First-principles data

Q: What does r²SCAN+U give for MnRhTiO6 (P-31c)?
A: The electric field gradient (EFG) Vzz at titanium nuclei is -0.61 ×10²¹ V/m², the Ti-site field-gradient asymmetry parameter is 0.00, the magnitude of e²qQ/h at the Ti site is 3.65 MHz, the highest nuclear quadrupole resonance frequency of titanium is 0.782 MHz, the electric field gradient (EFG) Vzz at oxygen nuclei is 8.99 ×10²¹ V/m² and the O-site field-gradient asymmetry parameter is 0.68.

Task: estimate the r²SCAN result for the Li-Cu-Al compound Li2CuAl2 (R-3m).
Answer: electric field gradient (EFG) Vzz at lithium nuclei -0.08 ×10²¹ V/m², Li-site field-gradient asymmetry parameter 0.00, magnitude of e²qQ/h at the Li site 0.078 MHz, highest nuclear quadrupole resonance frequency of lithium 0.039 MHz, electric field gradient (EFG) Vzz at copper nuclei -0.29 ×10²¹ V/m² and Cu-site field-gradient asymmetry parameter 0.00

Task: estimate the r²SCAN result for Sr2ZnSbO6 (I4/m).
Answer: electric field gradient (EFG) Vzz at strontium nuclei -3.38 ×10²¹ V/m², Sr-site field-gradient asymmetry parameter 0.00, magnitude of e²qQ/h at the Sr site 24.9 MHz, highest nuclear quadrupole resonance frequency of strontium 4.15 MHz, electric field gradient (EFG) Vzz at zinc nuclei 0.31 ×10²¹ V/m² and Zn-site field-gradient asymmetry parameter 0.00

Task: estimate the r²SCAN result for Ca2MnIr2 (C2/c).
Answer: electric field gradient (EFG) Vzz at calcium nuclei 3.55 ×10²¹ V/m², Ca-site field-gradient asymmetry parameter 0.74, magnitude of e²qQ/h at the Ca site 3.50 MHz, highest nuclear quadrupole resonance frequency of calcium 0.706 MHz, electric field gradient (EFG) Vzz at manganese nuclei -6.33 ×10²¹ V/m² and Mn-site field-gradient asymmetry parameter 0.42

Task: estimate the r²SCAN result for Sc8OSe4S3 (R-3m).
Answer: electric field gradient (EFG) Vzz at oxygen nuclei 0.00 ×10²¹ V/m², electric field gradient (EFG) Vzz at sulfur nuclei 1.67 ×10²¹ V/m², S-site field-gradient asymmetry parameter 0.72, magnitude of e²qQ/h at the S site 2.80 MHz and highest nuclear quadrupole resonance frequency of sulfur 1.52 MHz

Q: What does r²SCAN give for the Ba-Mg-Ag compound BaMg3Ag2 (P6/mmm)?
A: The electric field gradient (EFG) Vzz at silver nuclei is 7.04 ×10²¹ V/m² and the Ag-site field-gradient asymmetry parameter is 0.10.

Q: What does r²SCAN give for the Y-Ru-Zn compound Y2RuZn (P4/mmm)?
A: The electric field gradient (EFG) Vzz at yttrium nuclei is 4.56 ×10²¹ V/m², the Y-site field-gradient asymmetry parameter is 0.53, the electric field gradient (EFG) Vzz at ruthenium nuclei is -3.88 ×10²¹ V/m², the Ru-site field-gradient asymmetry parameter is 0.00, the magnitude of e²qQ/h at the Ru site is 43.2 MHz and the highest nuclear quadrupole resonance frequency of ruthenium is 13.0 MHz.

Q: What does r²SCAN give for GdSnGe (Cmcm)?
A: The electric field gradient (EFG) Vzz at gadolinium nuclei is -3.39 ×10²¹ V/m², the Gd-site field-gradient asymmetry parameter is 0.84, the magnitude of e²qQ/h at the Gd site is 104 MHz, the highest nuclear quadrupole resonance frequency of gadolinium is 57.9 MHz, the electric field gradient (EFG) Vzz at tin nuclei is -18.8 ×10²¹ V/m² and the Sn-site field-gradient asymmetry parameter is 0.18.

Q: What does r²SCAN give for the W-Mo compound W2Mo5 (C2/m)?
A: The electric field gradient (EFG) Vzz at tungsten nuclei is -0.77 ×10²¹ V/m² and the W-site field-gradient asymmetry parameter is 0.09.

Q: What does r²SCAN give for the Zr-Co-Zn compound Zr2Co2Zn3 (C2/m)?
A: The electric field gradient (EFG) Vzz at zirconium nuclei is 5.42 ×10²¹ V/m², the Zr-site field-gradient asymmetry parameter is 0.16, the magnitude of e²qQ/h at the Zr site is 23.1 MHz, the highest nuclear quadrupole resonance frequency of zirconium is 6.88 MHz, the electric field gradient (EFG) Vzz at cobalt nuclei is 2.82 ×10²¹ V/m² and the Co-site field-gradient asymmetry parameter is 0.10.

Q: What does r²SCAN give for Hf2WFe5B2 (P4/mbm)?
A: The electric field gradient (EFG) Vzz at boron nuclei is 0.09 ×10²¹ V/m², the B-site field-gradient asymmetry parameter is 0.06, the magnitude of e²qQ/h at the B site is 0.088 MHz and the highest nuclear quadrupole resonance frequency of boron is 0.044 MHz.

Task: estimate the r²SCAN result for BaMo3As3 (barium molybdenum arsenide) (P6_3/m).
Answer: electric field gradient (EFG) Vzz at barium nuclei 1.46 ×10²¹ V/m², Ba-site field-gradient asymmetry parameter 0.00, magnitude of e²qQ/h at the Ba site 8.34 MHz, highest nuclear quadrupole resonance frequency of barium 4.17 MHz, electric field gradient (EFG) Vzz at molybdenum nuclei -9.32 ×10²¹ V/m² and Mo-site field-gradient asymmetry parameter 0.54

Q: What does r²SCAN give for the Rh-Ir-Cu compound Rh4Ir3Cu (C2/m)?
A: The electric field gradient (EFG) Vzz at copper nuclei is -0.86 ×10²¹ V/m², the Cu-site field-gradient asymmetry parameter is 0.81, the magnitude of e²qQ/h at the Cu site is 4.57 MHz and the highest nuclear quadrupole resonance frequency of copper is 2.53 MHz.

Task: estimate the r²SCAN+rVV10 result for RbPtPaS3 (rubidium platinum protactinium sulfide) (Cmcm).
Answer: electric field gradient (EFG) Vzz at rubidium nuclei 2.66 ×10²¹ V/m², Rb-site field-gradient asymmetry parameter 0.84, magnitude of e²qQ/h at the Rb site 8.57 MHz and highest nuclear quadrupole resonance frequency of rubidium 4.76 MHz

Task: estimate the r²SCAN+rVV10 result for Tl2U2Se5 (thallium uranium selenide) (Cmce).
Answer: electric field gradient (EFG) Vzz at thallium nuclei -8.26 ×10²¹ V/m² and Tl-site field-gradient asymmetry parameter 0.66

Task: estimate the r²SCAN result for ordered Zr1.5Ti0.5Cu (P4mm).
Answer: electric field gradient (EFG) Vzz at titanium nuclei 1.23 ×10²¹ V/m², Ti-site field-gradient asymmetry parameter 0.00, magnitude of e²qQ/h at the Ti site 7.36 MHz and highest nuclear quadrupole resonance frequency of titanium 1.58 MHz